r²SCAN+SOC predicts that the (110) facet of Mo3NbW [I4mm] (4.5 Å thick layer) has a workfunction of 4.44 eV.
r²SCAN+SOC gives Sn incorporated on the Sb sublattice (Sn_Sb) (6-fold site) in CaSb4V3 [Fmmm] (sublattice concentration 1/16) (remark: doubtful: it includes the strain energy of another functional's geometry) a substitutional energy of -0.15 eV.
r²SCAN+rVV10 gives BeCrS7Y3 [P6_3] (remark: not the ground state) a maximum local spin moment of 2.831 μ_B.
DFT (LDA) gives CsLiCd3O4 [Cm] a ΔHf of -1.51 eV atom⁻¹.
DFT-HSE06 gives the (110) surface of TaNiAl2 [P4/mmm] (8.0 Å film) a workfunction of 4.42 eV.
DFT-PBEsol gives the (10-10) facet of Ge2PdY3Zn3 [P-62m] (17.8 Å thick layer) a γ_surf of 1.48 J/m^2.
DFT-PBEsol gives the (010) facet of CrMo [Cmmm] (12.8 Å thick layer) a workfunction of 4.65 eV.
DFT-HSE06 predicts that Sn incorporated on the In sublattice (Sn_In) (9-fold site) in In3La5O [Fmmm] (sublattice concentration 1/12) has an electronic density of states near the Fermi level (within about 0.4 eV) of 0.650 states/eV per atom.